{"formula": "LaRu2Al2B", "sg": "P4/mmm", "case": "cobalt dopant on a ruthenium site, 1 in 8", "xc": "SevenNet-l3i5 (machine-learned potential)", "substitution energy [eV]": 0.4}
{"formula": "Zn5S3Se2", "sg": "Cm", "case": "Br substituting for S (site 2 of 3), 1 in 9", "xc": "GGA-PBEsol", "remark": "doubtful", "substitution energy [eV]": 1.7}
{"formula": "δ-Ni2Al3", "sg": "P-3m1", "case": "(0001) face, 9.8 Å film", "xc": "GGA-PBE", "density of states within about 0.2 eV of the Fermi level [states/eV per atom]": 0.269}
{"formula": "Rb2Pd3Se4", "sg": "Fddd", "case": "nickel dopant on a palladium site (site 2 of 2), 1 in 12", "xc": "r²SCAN", "lattice constant a [Å]": 6.405, "lattice constant b [Å]": 11.08, "lattice constant c [Å]": 27.59, "mean distance from the doped site to its 4 nearest neighbours [Å]": 2.343, "change in volume per atom [%]": -0.822}
{"formula": "ordered Si0.5Ge0.4Sn0.1", "sg": "Imm2", "xc": "r²SCAN", "lattice constant a [Å]": 3.985, "lattice constant b [Å]": 3.989, "lattice constant c [Å]": 28.25}
{"formula": "ordered PbS0.75Te0.25", "sg": "C2/m", "case": "(100) face, 7.1 Å film", "xc": "GGA-PBE", "ionization energy [eV]": 5.2}
{"formula": "Pb4CdSnTe6", "sg": "P-3m1", "case": "antimony dopant on a lead site (site 2 of 2), 1 in 12", "xc": "DFT-LDA", "computed widest gap near the Fermi level [eV]": 0.451, "computed gap between filled and empty levels [eV]": 0.000}
{"formula": "ordered Na1.5Li0.5CO3", "sg": "Cm", "xc": "r²SCAN", "remark": "doubtful: the cell isn't fully relaxed", "volume [Å³/atom]": 11}
{"formula": "Ga3AsP2O12", "sg": "C2", "xc": "r²SCAN", "mean electron effective mass [m_e]": 0.56}
{"formula": "Li2AuP", "sg": "P-3m1", "case": "neutral gold on the phosphorus site, under +1.2% of biaxial strain in the (0001) plane (on the ordered crystal's own axes), 72-atom cell", "xc": "TPSS", "density of states within about 0.4 eV of the Fermi level [states/eV per atom]": 0.122}
{"formula": "PbFCl-type YOCl", "xc": "GGA-PBE", "lattice constant a [Å]": 3.909, "lattice constant c [Å]": 6.756, "density [g/cm³]": 4.514, "mean distance to the nearest neighbour [Å]": 2.532, "mean distance from Cl to its 18 nearest neighbours [Å]": 3.364, "observed": "a = 3.903, c = 6.597 Å (PbFCl type)"}
{"formula": "ThSiS", "sg": "I4/mmm", "case": "neutral missing thorium atom, 30-atom cell", "xc": "r²SCAN", "density of states within about 0.4 eV of the Fermi level [states/eV per atom]": 0.264}